| Formula | Symmetry | System | experimental value | Method | Result |
|---|---|---|---|---|---|
| ZrTi2VN4 | F222 | - | - | r2SCAN | lattice constant a 6.119 Å; lattice constant b 6.158 Å; lattice constant c 8.645 Å |
| InGaAsSb | P-4m2 | Sn_As (next to 4 Ga), 1 of 8 replaced | - | r2SCAN | lattice constant a 4.324 Å; lattice constant c 12.43 Å; mean distance from the doped site to its 4 nearest neighbours 2.642 Å; change in volume per atom 1.194 % |
| Ta3W2 | I4/mmm | Nb substituting for W, 1 in 10 | - | r2SCAN | lattice constant a 3.247 Å; lattice constant c 16.25 Å; mean distance from the doped site to its 8 nearest neighbours 2.816 Å; change in volume per atom 0.537 % |
| In2Ga2Se3Te | Pm | - | - | r2SCAN+D3(BJ) | lattice constant a 6.838 Å; lattice constant b 3.967 Å; lattice constant c 16.81 Å |
| PtRh2S4 | I41/amd | As substituting for S, 1 in 16 | - | r2SCAN | lattice constant a 7.003 Å; lattice constant c 9.867 Å; mean distance from the doped site to its 4 nearest neighbours 2.418 Å; change in volume per atom 0.897 % |
| Zr3Ti3GaSb2 | P-62m | Pb_Sb, 1 of 6 replaced | - | r2SCAN | lattice constant a 7.273 Å; lattice constant c 3.937 Å; mean distance from the doped site to its 9 nearest neighbours 2.955 Å; change in volume per atom 0.614 % |
| TaMn4Rh | F-43m | V substituting for Mn, 1 in 16 | - | r2SCAN | lattice constant a 6.654 Å; mean distance from the doped site to its 6 nearest neighbours 2.372 Å; change in volume per atom 0.891 % |
| rock-salt PbTe | - | - | a = 6.45 Å (cubic NaCl type, 300 K), density 8.16 g/cm³ (300 K) | r2SCAN | lattice constant a 6.535 Å; density 7.967 g/cm³; mean distance to the nearest neighbour 3.268 Å; mean distance from Pb to its 6 nearest neighbours 3.268 Å |
| Te3Se8IO3 | P1 | far configuration | - | PBEsol | lattice constant a 7.838 Å; lattice constant b 10.28 Å; lattice constant c 10.01 Å; shortest distance between the two I atoms 4.589 Å |
| Y2PTe | R3m | Zr_Y (3-fold site), 1 of 14 replaced | - | r2SCAN | lattice constant a 4.063 Å; lattice constant c 21.59 Å; mean distance from the doped site to its 3 nearest neighbours 2.641 Å; change in volume per atom -1.382 % |
| betaII-Li2FeSiO4 | - | Cr_Fe, 1 of 4 replaced | - | r2SCAN | lattice constant a 6.333 Å; lattice constant b 5.295 Å; lattice constant c 4.857 Å; mean distance from the doped site to its 4 nearest neighbours 2.065 Å; change in volume per atom -0.234 % |
| NdCoSi3 | I4mm | Ce substituting for Nd, 1 in 5 | - | PBEsol | lattice constant a 4.049 Å; lattice constant c 9.515 Å; mean distance from the doped site to its 17 nearest neighbours 3.115 Å; change in volume per atom 0.029 % |